Calculated properties

| crystal | symmetry | system | functional | remark | surface energy [J/m²] |
|---|---|---|---|---|---|
| Ni3In4 | C2/m | (110) surface, 11.6 Å film | WC | doubtful: it includes the strain energy of another functional's geometry | 1.31 |
| K2HF(10-10) surface | R-3m, rhombohedral | d_slab = 6.7 Å | HISS | doubtful: it includes the strain energy of another functional's geometry | 0.45 |
| CrWN2(11-20) surface | R3m, rhombohedral | d_slab = 4.3 Å | r2SCAN meta-GGA | not the ground state | 2.42 |
| PdTe5(100) surface | P2/m, monoclinic | d_slab = 15.3 Å | PET-OMat-S (machine-learned potential) | - | 0.20 |
| Hf3ZnO(110) surface | Cmcm, orthorhombic | d_slab = 6.4 Å | r2SCAN+D3(BJ)-ATM | - | 2.26 |
| SrGaBi(010) surface | Pnma, orthorhombic | d_slab = 9.7 Å | PBEsol+D3(BJ) | doubtful: it includes the strain energy of another functional's geometry | 0.89 |
| InSeO3F | P21/m | (010) surface, 10.2 Å film | HSE06 hybrid DFT | - | 0.30 |
| BeCd3S2Te2(11-20) surface | R3m, rhombohedral | d_slab = 4.2 Å | DFT (PBEsol) | - | 0.26 |